First-principles data

Within hybrid DFT (HSE06), Ba$_{6}$Ga$_{2}$O (P2$_{1}$/c) is found to have a density of 4.58 g cm⁻³ and a decomposition energy ΔE$_{d}$ (compound minus competing phases) of 44 meV per atom.

Within hybrid DFT (HSE06), Sc$_{4}$Ge$_{3}$ (I$\bar{4}$3d) is found to have a net spin moment of 0.00 μ_B/atom.